1. Ca2In2O5 (space group Pmm2): r2SCAN mean electron mass 0.31 m_e
2. BiRuO3 (space group R3m, No. 160): MACE-MPA-0 (machine-learned potential) (remark: without LO-TO splitting) top optical phonon 552 cm-1